Computed values

## Ti6Zn2As in P-62m
PBEsol results
remark: without LO-TO splitting
highest phonon wavenumber at q = 0 (without LO–TO splitting): 311 cm-1

## CaO, +1.5% [110]/[001] shear strain
DD-RSH-CAM results
calculated band gap: 6.96 eV
experiment: unstrained CaO (NaCl type, Fm-3m): band gap 7.0 eV (approximate value)

## ScGaAl2N4 in Cm, -1% uniaxial strain along [001]
PBEsol results
maximum first-shell Al–neighbour separation r_max: 1.954 angstrom
average transverse strain: 0.327 %

## CoMgSb in F4̄3m, cubic
HISS results
elastic modulus C44: 45.10 GPa
Poisson's ratio (Voigt–Reuss–Hill average): 0.296
longitudinal acoustic velocity (polycrystalline average): 5.100 km s⁻¹
vt (polycrystal): 2.745 km s⁻¹
θD^el: 351.2 K

## FeB-type TiSi in Pnma
r2SCAN+rVV10 results
remark: doubtful: it includes the strain energy of another functional's geometry
formation energy per atom: -0.82 eV/atom
experiment: formation enthalpy -39.2 kcal/mol (orthorhombic)

## TlHCl in I4/mmm
PBEsol results
mean electronic dielectric constant ε∞: 3.469
long-wavelength refractive index n∞ averaged over polarisation directions: 1.863

## MgCd₂Ti₃Ru₃Ir₃ in Imm2, orthorhombic
PBEsol results
bulk elastic modulus: 212 GPa

## AgPO₃ in C2/m, monoclinic
GW (G0W0@HSE06) results
calculated band gap: 2.83 eV